Calculated properties

With HSE06, we obtain for TaPt6Si4 [P-6m2] (remark: without LO-TO splitting) a maximum zone-center phonon frequency (no LO-TO splitting) of 474 cm^-1.
With HSE12s, we obtain for cadmium yttrium nitride (CdY3N) [Pmmm] a mean atomic volume of 22.9 Å³/atom.